Simulation summary

formula  case  theory  remark  quadrupole coupling C_Q of ¹⁷O [MHz]
low-density non-crystalline InGaZnO4 (mass density 4.75 g/cm³)  O atom (bonded to 2 In and 2 Ga at 1.88 to 2.39 Å), pristine structure from quench run 7  HSE06 on r2SCAN geometries  such values missed their lab check; a learned potential made the glass  3.76